With HSE06 on r²SCAN geometries, we obtain for 3C-SiC:Ti (F-43m, [Ti] = 3.0×10²¹ cm⁻³, 6.25% of Si sites) (periodically repeated neutral dopants, lattice constants fixed at the undoped r2SCAN values, no SOC) (remark: not checked against measurements) a mean energy of the third-lowest Ti d level in the conduction band (above the valence band edge) of 4.98 eV, a bottom of the third-lowest Ti d level in the conduction band (above the valence band edge) of 4.70 eV, a top of the third-lowest Ti d level in the conduction band (above the valence band edge) of 5.36 eV, a filling of the third-lowest Ti d level in the conduction band of 0.0 % and a share on Ti of the third-lowest Ti d level in the conduction band of 48 %.